HISS predicts that one excess H2O in molecular or dissociated (2 OH) form in a-InGaZnO4 generated by melt quenching at 270 K/ps (at a site beside a void where it rests at charge 0 as two hydroxyls, with O bonded to Ga at 1.91 Å, In at 2.22 Å, Zn at 2.35 Å, and O bonded to Zn at 2.00 Å, Zn at 2.06 Å, In at 2.25 Å, Fermi level at the conduction band minimum, against water vapour) (remark: a learned potential made the glass; not checked against measurements, and a related check on crystals missed; without dispersion; one site in one model; includes a lasting rearrangement of the glass) has a defect formation energy E^f[X^q] for q = 0 of -1.80 eV. optB88-vdW//rev-vdW-DF2 predicts that the Rh(CH2CHCH2)2 + H → Rh(CH2CHCH2) + CH3CHCH2 reaction with all species adsorbed on Al/Rh-terminated RhAl(110) (remark: the same calculation in rev-vdW-DF2 missed its lab check) has a ΔE‡ from the separately adsorbed reactants of 0.73 eV. optB88-vdW//rev-vdW-DF2 predicts that the reaction ScCl* → Sc* + Cl* on Al/Sc-terminated Al3Sc(111) precovered with 13.8 Al per nm² (surface cell area 1.16 nm²) (remark: the same calculation in rev-vdW-DF2 missed its lab check on clean surfaces' barriers) has a forward activation barrier from the adsorbed reactant of 1.30 eV, an ETS − E(separately adsorbed products) of 0.09 eV and a ΔΔE_TS (covered − clean, each vs. gas phase) of 0.69 eV. r2SCAN + spin-orbit coupling predicts that ullmannite-type NiSbSe (relaxed using the r2SCAN functional) has a Sharvin conductance per unit area through the (001) plane of 0.346 ×10¹⁵ S/m², a Sharvin conductance per unit area through the (110) plane of 0.317 ×10¹⁵ S/m² and a Sharvin conductance per unit area through the (111) plane of 0.322 ×10¹⁵ S/m². GGA-PBEsol gives Ti in place of Hf in a stack of (010) monoclinic HfO2 between (001) TiN electrodes (in monoclinic HfO2, 3.3 Å from the outermost electrode layer at interface 1, site with 7 O nearest neighbours, areal density 9.4×10¹³ cm⁻²) (remark: one site in one model; includes another atom's leaving its site) a change in the electrode's Bader electron count caused by the defect of -0.11 and a net Bader charge of the Ti atom of 2.17 e. r2SCAN+rVV10 gives (Mg, Ta) co-doped rutile TiO2 with 1 Mg and 2 Ta on Ti sites in 8 formula units (Imm2 symmetry, lowest in energy of the configurations tested, relaxed at zero stress) (remark: not checked against measurements) a max. O displacement from ideal site of 0.10 angstrom. r2SCAN-D4/SMD//B3LYP-D4 with 12 explicit outer waters predicts that C3H3N2⁻ binding to [Cu(H2O)4]⁺ in water to give [Cu(C3H4N2)(OH)] with release of 3 H2O (ligand, in any protonation state: imidazole) (remark: the same calculation in ωB97M-V/SMD missed its lab check; the method's mean absolute error on like measurements is 1.9 log units) has a log10 of the association constant at 25 °C of 14.2. r²SCAN gives a-C:H (36% H) containing one added Mo atom (defect charge 0, energetically preferred site of each cell, arithmetic mean over cells) (remark: the glass is a bond-switching model; an electronic state is unsure) a net atomic charge of Mo from Bader analysis of 1.36 e and a spin moment of the whole cell (N↑ − N↓) of 0 Bohr magnetons. RPBE//rev-vdW-DF2 predicts that H abstraction from adsorbed BH2OC(CH3)(CHC(CH3)(O)), giving BHOC(CH3)(CHC(CH3)(O))* + H*, on Mo(321) (remark: not checked against measurements) has a reaction energy at infinite separation of the adsorbed species of -0.68 eV. rev-vdW-DF2 gives the CH3C* adlayer on Sc–Si-terminated ScSi(010) (axis lengths c < a < b) (surface cell area 1.16 nm²) a Φ at 6.0 adsorbates per nm² of 3.14 eV, a mean net charge per adsorbate from Bader analysis, coverage 6.0 per nm² of -1.64 e, a Φ at 6.9 adsorbates per nm² of 3.18 eV, a mean net charge per adsorbate from Bader analysis, coverage 6.9 per nm² of -1.62 e, a Φ at 7.7 adsorbates per nm² of 3.17 eV and a mean net charge per adsorbate from Bader analysis, coverage 7.7 per nm² of -1.63 e. r2SCAN-D4//ωB97X-D3(BJ) predicts that the gas-phase dissociative electron attachment e⁻ + InMe2 → InMe⁻ + CH3 (remark: not checked against measurements) has a 0 K thermochemical threshold energy of 0.77 eV. r2SCAN+rVV10//rev-vdW-DF2 predicts that MoHCp2 adsorbed on Si-terminated tetragonal MoSi2(112) (remark: the same calculation in rev-vdW-DF2 missed its lab check) has a formation energy relative to Mo(s), CH4(g) and H2(g) of 11.29 eV. rev-vdW-DF2//r2SCAN+rVV10 predicts that the reaction MoOF4 → MoOF3* + F* at a full inhibitor layer of aniline (bound by aniline → C6H6N* + ½ H2; 4.5 per nm²), less one molecule per cell, on clean (100) surface of TiN (1.78 nm² supercell) (remark: not checked against measurements) has an adsorbed-product state energy with respect to the isolated reactants of -4.02 eV. optB88-vdW//r2SCAN+rVV10 predicts that the reaction [S]* + MoF6 → F* + [S]MoF5* at a full inhibitor layer of butanethiol (bound by BuSH → C4H9* + S* + ½ H2; 2.7 per nm²) on clean (110) facet of W (1.48 nm² supercell) (remark: not checked against measurements) has an adsorbed-product state energy with respect to the isolated reactants of -1.52 eV and a reaction energy from the separated reactants to the separated products of 3.81 eV. ωB97M-V//ωB97X-D3(BJ) predicts that the dissociation of Ag(PF3)⁺ into Ag⁺ and PF3 in the gas phase (remark: not checked against measurements) has a D(0 K) of 1.02 eV. DFT-LDA gives layered hexagonal (held flat) AlN with Mg on 16.7% of the cation sites and Si on 16.7% of the cation sites (stress-free, one quasi-random Al32Mg8Si8N48 cell) (remark: not checked against measurements) a unit-cell edge length a of 3.290 angstrom and a c of 4.107 angstrom. transition-state theory on optB88-vdW//r2SCAN+rVV10 predicts that the reaction [C5H13O2Si]* + Hf(NEtMe)4 → NEtMe* + [C5H13O2Si]Hf(NEtMe)3* (Hf(NEtMe)4 = tetrakis(ethylmethylamido)hafnium) at a full inhibitor layer of trimethoxy(propyl)silane (bound by Si(nPr)(OMe)3 + H* → SiC5H13O2* + CH4O; 2.5 per nm²) on amorphous HfO2 with 6.7 OH per nm² (1.19 nm² cell, gas at 10 Pa) (remark: not checked against measurements; from a constrained structure, not a true saddle; one patch of a glass that a learned potential made; with estimated vibrations) has an activation energy of the reaction from the adsorbed state, from the local Arrhenius slope at 250 °C of 2.62 eV, a log10 of the rate constant from the adsorbed state in s⁻¹ at 250 °C of -15.8 and a lg of the reactive collision probability at the surface at 250 °C of -27.2. transition-state theory on HSE06-D3(BJ)//r2SCAN+rVV10 predicts that the reaction Ru(C6H6)(chd) → Ru(C6H6)* + chd (Ru(C6H6)(chd) = (benzene)(1,3-cyclohexadiene)ruthenium) on amorphous WO3 surface bearing 4.1 OH groups per square nanometer, a model of the native oxide on W metal (1.46 nm² supercell, gas pressure 10 Pa) (remark: r2SCAN+rVV10 missed its lab check on sticking probabilities; a lower path may exist; from a constrained structure, not a true saddle; its electronic state is in doubt; may be too low, as electrons probably enter the slab's coarsely sampled conduction band; one patch of a glass that a learned potential made; with estimated vibrations) has an activation energy of the reaction from the adsorbed state, from the local Arrhenius slope at 250 °C of 1.50 eV, a log10 of the rate constant from the adsorbed state in s⁻¹ at 250 °C of -1.7 and a lg of the reactive collision probability at the surface at 250 °C of -12.2. transition-state theory on r2SCAN+rVV10 gives the reaction Ru(cymene)(chd·H)* + H2 → RuH(cymene)(chd·H)* + H* (with that H on an atom that held the fragment) on methylated amorphous SiO2 (a model of SiOCH), with 2.8 Si-CH3 and 1.4 OH per nm², carrying the product of O-H* + Ru(cymene)(chd) → O-Ru(cymene)(chd·H)* (1.45 nm² supercell, gas pressure 10 Pa) (remark: not checked against measurements; a by-product's leaving isn't counted; a lower path may exist; a product has no bond to the surface, and might desorb; one patch of a glass that a learned potential made; other bonds change too; the product can fall back, so it assumes a further step that takes 1 s; the slab may have a lower form; with estimated vibrations) a log10(net TOF / s⁻¹) at 150 °C, without competing reactions of -9.4, a log10(net TOF / s⁻¹) at 250 °C, without competing reactions of -6.9, a log10(net TOF / s⁻¹) at 350 °C, without competing reactions of -6.4 and a log10(net TOF / s⁻¹) at 450 °C, without competing reactions of -6.9. HSE gives a regular Hf-O bond near the interface of amorphous HfO2 on amorphous InGa3Zn2O8 (1.6 Å into the amorphous HfO2 from interface 2, total charge 0, reaction: Hf-O + H2 → Hf-H + H-O) (remark: one path at one site in one model; not checked against measurements) a relative energy of the initial state (zero: separated neutral site and H2 gas molecule) of 0.74 eV, an energy at the top of the minimum-energy path relative to the unreacted neutral site and isolated H2 of 1.59 eV and an EFS − E(site⁰) − E(H2, gas) of 1.24 eV. r²SCAN gives an added Sr atom in organosilicate glass (SiCOH), methyl-to-silicon ratio 2:3 (defect charge 0, energetically preferred site of each cell, arithmetic mean over cells) (remark: not checked against measurements; the glass is a bond-switching model) a dissolution energy relative to bulk Sr of -0.07 eV and an insertion energy relative to an isolated Sr atom of -1.90 eV. r2SCAN ΔSCF predicts that a vacancy of Hf in HfSiO4 in I41/amd (charge 0, atom: Hf with 7 O at 1.97 to 2.23 Å, 3.7 Å from the defect) (remark: such values missed their lab check, which had only other elements; the frozen core may make Hf's shifts 10 to 20% too large) has a binding-energy shift of the Hf 4f photoemission peak from its position in the defect-free material of -0.31 eV, an initial-state Hf 4f binding-energy shift with respect to the pristine crystal of -0.39 eV and a final-state contribution to the Hf 4f core-level shift relative to the perfect crystal of 0.08 eV. r²SCAN predicts that NaCl-type AlN with 25% Zn and 12.5% V substitution on the cation sublattice (0 GPa, Al30Zn12V6N48 quasirandom supercell, single configuration) (remark: the same calculation in r2SCAN+rVV10 missed its lab check) has a ΔE vs. wurtzite (B4) of 378.4 meV per formula unit. binary-encounter-Bethe (BEB) theory on Hartree-Fock orbitals with an ωB97M-V threshold gives gaseous SnMeF (name: fluoro(methyl)tin) (remark: not checked against measurements) a Maxwell-averaged electron ionisation rate coefficient ⟨σv⟩ at Te = 2 eV of 3.3e-16 m³/s, a Maxwell-averaged electron ionisation rate coefficient ⟨σv⟩ at Te = 3 eV of 2.1e-15 m³/s, a Maxwell-averaged electron ionisation rate coefficient ⟨σv⟩ at Te = 5 eV of 1.2e-14 m³/s and a Maxwell-averaged electron ionisation rate coefficient ⟨σv⟩ at Te = 10 eV of 5.7e-14 m³/s. transition-state theory on optB88-vdW//r2SCAN+rVV10 predicts that the reaction [C5HF6O2]* + Ru(EtCp)2 → EtCp* + [C5HF6O2]Ru(EtCp)* (Ru(EtCp)2 = bis(ethylcyclopentadienyl)ruthenium) at a full inhibitor layer of hexafluoroacetylacetone (enol) (bound by Hhfac → C5HO2F6* + ½ H2; 2.7 per nm²) on clean (111) facet of Cu (1.48 nm² supercell, gas pressure 10 Pa) (remark: not checked against measurements; from a constrained structure, not a true saddle; with estimated vibrations) has a log10 of the rate constant from the adsorbed state in s⁻¹ at 250 °C of -19.0. ωB97X-D3(BJ) predicts that gaseous GaCl2(OH2) (name: aquadichlorogallium) has a zero-point vibrational energy (ZPVE) of 0.745 eV, a lowest harmonic wavenumber ν̃_min of 109 cm^-1 and a highest harmonic vibrational frequency of 3857 cm^-1. DLPNO-CCSD(T)/CBS//B3LYP-D4 plus ωB97M-V/SMD solvation gives the conversion of H2O and GeH(GeH3)2(SiH3) to GeH(OH)(GeH3)2 and SiH4 in an aqueous medium (in pure water, 1 M undissociated molecules, continuum solvation only) (remark: checked against only a few measurements) a ΔrG(25 °C) of 8.8 kJ mol⁻¹. r2SCAN+rVV10 predicts that a single Ir adatom at a B step (with a triangular microfacet) of Rh(111) (remark: this method missed its lab check on metal adatoms; the adatom is metastable, as it's lower once it enters or rearranges the surface; the slab's magnetism may be an artefact) has a ΔE_ads at the bottom of the step, from the free atom (negative for exothermic adsorption) of -6.387 eV. r²SCAN gives a Zn atom (bonded to 3 O and 1 H; to 4 O without the defect; 2.20 Å from the defect) at an O vacancy holding two H (charge 0; as two H on metals; the missing O was bonded to 1 In, 1 Ga and 2 Zn; nearest metals Ga at 1.8 Å, Zn at 1.8 Å, Zn at 2.5 Å, In at 2.9 Å and Zn at 3.5 Å) in amorphous phase of In-Ga-Zn-O with 1:3:6 cation stoichiometry (remark: such values missed their lab check; a learned potential made the glass; includes a lasting rearrangement of the glass) a C_Q (e²qQ/h) of ⁶⁷Zn of 44.9 MHz and an asymmetry parameter of the nuclear quadrupole interaction of 0.33. r2SCAN+rVV10 gives the 180° domain wall on (10-10) in wurtzite GaN (the zigzag inversion boundary IDB*, at +5% biaxial strain across the polar axis) (remark: this method missed its lab check) an expansion perpendicular to the domain wall of 6 pm. rev-vdW-DF2 gives Zn in place of one Mo atom 0.6 Å below the Si-terminated Mo3Si(110) surface (remark: this method missed its lab check on pure metals) a Zn_Mo defect formation energy with chemical potentials from solid Zn and solid Mo of 0.66 eV and a segregation energy E_seg with respect to the same type of site at a depth of 4.1 Å (negative if this site is favoured) of -1.01 eV. r²SCAN gives wurtzite Al0.75Sc0.25N with Y on 16.7% of the cation sites ((0001) film at +3% biaxial strain, one quasi-random Al28Sc12Y8N48 cell, single domain) (remark: not checked against measurements) a stiffness matrix element C11 of 241 GPa, a stiffness matrix element C12 of 122 GPa, a stiffness matrix element C13 of 119 GPa, a stiffness matrix element C33 of 155 GPa and a stiffness matrix element C44 of 110 GPa.